Computed values

Task: estimate the PBEsol result for Heusler VNi2Ga (remark: doubtful: two programs disagree under PBEsol).
Answer: reflectance at 589 nm 53.33 %, index of refraction n for 589 nm light 4.749, k at 589 nm 2.766 and k at 193 nm 1.906

Q: What does revTPSS give for ZnSe in No. 136 (remark: doubtful: the k-mesh, or the interpolation on it, may be too coarse)?
A: The reflectance at 589 nm is 22.92 %, the index of refraction n for 589 nm light is 2.800 and the k at 589 nm is 0.301.
Experiment gives ZnSe (phase not stated) a refractive index of 2.39 (single crystal, at 10600 nm, cubic).

Q: What does HSE06+BSE give for InGaO3 in No. 36?
A: The reflectance at 589 nm is 12.06 % and the index of refraction n for 589 nm light is 2.064.

Q: What does BEEF-vdW give for a magnesium atom occupying a titanium lattice site (Mg_Ti) in TiCoSi in No. 189 (16.7% Mg doping)?
A: The reflectance at 589 nm is 54.43 %, the index of refraction n for 589 nm light is 3.254, the k at 589 nm is 3.235, the index of refraction n for 193 nm light is 1.835 and the k at 193 nm is 2.030.

Q: What does PBEsol give for a neutral Zr-on-Mo antisite in C15 ZrMo2 in Fd-3m (24-atom cell)?
A: The reflectance at 589 nm is 66.10 %, the index of refraction n for 589 nm light is 4.045, the k at 589 nm is 4.719, the index of refraction n for 193 nm light is 1.043 and the k at 193 nm is 2.898.

Q: What does PBEsol give for Sr substituting for K in KIn2ClBr2 in I4/mmm (1 in 5)?
A: The reflectance at 589 nm is 18.07 %, the index of refraction n for 589 nm light is 2.427, the k at 589 nm is 0.324, the index of refraction n for 193 nm light is 1.435 and the k at 193 nm is 1.175.

Task: estimate the HSE03 result for Zr4SeS3 in C2.
Answer: reflectance at 589 nm 48.20 %, index of refraction n for 589 nm light 3.261, k at 589 nm 2.651, index of refraction n for 193 nm light 2.404 and k at 193 nm 1.744

Q: What does HSE06+BSE give for Sc2SbAsO8 in No. 2?
A: The reflectance at 589 nm is 12.62 % and the index of refraction n for 589 nm light is 2.102.

Q: What does PBEsol give for a phosphorus atom occupying a silicon lattice site (P_Si) (site 1 of 4) in PbSi2C3 in No. 156 (substituted fraction x = 1/12)?
A: The reflectance at 589 nm is 27.82 %, the index of refraction n for 589 nm light is 3.205, the k at 589 nm is 0.285, the index of refraction n for 193 nm light is 2.493 and the k at 193 nm is 2.782.

Task: estimate the r2SCAN result for ZnAl5 in No. 10.
Answer: reflectance at 589 nm 87.06 %, index of refraction n for 589 nm light 1.855, k at 589 nm 7.013, index of refraction n for 193 nm light 0.116 and k at 193 nm 2.336

Q: What does PBEsol give for Ni2PdSi4 in Cm?
A: The reflectance at 589 nm is 51.99 %, the index of refraction n for 589 nm light is 3.623, the k at 589 nm is 2.969, the index of refraction n for 193 nm light is 1.516 and the k at 193 nm is 2.443.

Task: estimate the PBEsol result for Hf6In2N in No. 164.
Answer: reflectance at 589 nm 52.29 %, index of refraction n for 589 nm light 3.084, k at 589 nm 3.029, index of refraction n for 193 nm light 1.902 and k at 193 nm 1.950